Simulation summary

- the aqueous cleavage of the Si-F bond of SiH3-F by OH⁻, 3 further explicit waters, etchant at 1 mol/L, associative path: PBE0-D3(BJ)/SMD//B3LYP-D4 (remark: this method missed its lab check; the change with temperature is unreliable; rough, as its top isn't a saddle) common logarithm of the transition-state theory (TST) rate per bond per second in 1 molar etchant at 80 °C 7.2